Calculated properties

DFT-PBEsol predicts that Cs2Ir2Pt2GeSiAs2 (C2) has a calculated bandgap energy of 0.00 eV.